* RbKSb2S4 (C2), (100) surface, 15.2 Å film: HSE06 theoretical minimum direct band gap 2.488 eV
* BiSn3LiTe5 (R3m, rhombohedral), (11-20) slab, film 4.4 angstroms in thickness: GGA-PBEsol theoretical minimum direct band gap 1.004 eV
* Ca2SnTe3 (P-3m1), (11-20) surface, 11.1 Å film: HSE06 theoretical minimum direct band gap 1.258 eV
* TcP3 (Pnma, orthorhombic), (010) slab, film 4.6 angstroms in thickness: HSE06 theoretical minimum direct band gap 0.909 eV
* CaLi2Ge (Fm-3m, cubic): HSE12s+SOC theoretical minimum direct band gap 0.354 eV
* PtCaH4 (Immm, orthorhombic), (100) slab, film 9.6 angstroms in thickness: HISS+SOC theoretical minimum direct band gap 2.552 eV
* AuCsF6 (R-3m, rhombohedral): r2SCAN+rVV10 theoretical minimum direct band gap 2.887 eV
* AgNO3 (P21212): LDA theoretical minimum direct band gap 2.305 eV
* HgPF6Br (P1, triclinic), sheet, 1L: vdW-DF3-opt2 theoretical minimum direct band gap 2.451 eV
* BiF3 (Pnma), (100) surface, 13.0 Å film: HSE06 theoretical minimum direct band gap 5.917 eV
* ZnCaPH (P6_3mc, hexagonal), (11-20) slab, film 9.9 angstroms in thickness: BLYP theoretical minimum direct band gap 1.505 eV
* TlSbO4 (Cmmm, orthorhombic), (010) slab, film 10.8 angstroms in thickness: GW (G₀W₀@r2SCAN) theoretical minimum direct band gap 1.972 eV
* ordered ZnSe0.5Te0.5 (I-42d, tetragonal), (110) slab, film 18.6 angstroms in thickness: r²SCAN theoretical minimum direct band gap 2.045 eV; vs expt.: bulk ZnSe0.5Te0.5 (alloy, F-43m): band gap = 2.12 eV
* VNaCs2O4 (P2_1/m, monoclinic), (010) slab, film 15.3 angstroms in thickness: HSE03+SOC theoretical minimum direct band gap 4.738 eV
* PbRb2O3 (Pnma, orthorhombic): HSE03 theoretical minimum direct band gap 2.555 eV
* BeP2 (C2/c, monoclinic), (001) slab, film 7.5 angstroms in thickness: HISS theoretical minimum direct band gap 1.736 eV
* Na5HCl4 (R-3m, rhombohedral), (11-20) slab, film 5.8 angstroms in thickness: HSE06 theoretical minimum direct band gap 3.936 eV
* Ca5As4P4 (C2/m): HISS theoretical minimum direct band gap 2.088 eV
* ordered Mg0.2Hg0.8Te (R3m, rhombohedral), (010) slab, film 9.2 angstroms in thickness: AM05 theoretical minimum direct band gap 1.222 eV
* Pd2GeO6 (C2/m, monoclinic), sheet, 1L: HSE06+D3(BJ) theoretical minimum direct band gap 3.531 eV, orientationally averaged effective hole mass (harmonic average) 5.296 m0
* LiAgSO4 (I-4): WC theoretical minimum direct band gap 3.348 eV
* CdBaOS, (11-20) film, thickness ≈ 8 Å, indices referred to the ordered cell, Sr substituted for the outermost Ba: HSE06 theoretical minimum direct band gap 3.228 eV
* Sb6S3Se2Te4 (Cm), sheet, 1 layer: HSEsol theoretical minimum direct band gap 1.181 eV
* MgCdTe2 (R3m), (11-20) surface, 6.9 Å film: LDA theoretical minimum direct band gap 1.960 eV